Computed values

crystal & case & functional & remark & isotropic hyperfine parameter a for ²⁷Al [MHz] & b(²⁷Al) = (A$_∥$ − A$_{iso}$)/2 [MHz] \\
\hline
θ-aluminium oxide & oxygen divacancy (V$_\text{O}$–V$_\text{O}$), charge -1, spin 1/2, on the O site with 3 Al at a mean 1.83 Å and the O site with 3 Al at a mean 1.79 Å, about C1 symmetry, nucleus: Al with 3 O at 1.79 to 1.84 Å, 3.15 Å from the atom with the most spin & r²SCAN on HSE06 geometries & the isotropic part lacks core polarization & 315 & 17.5 \\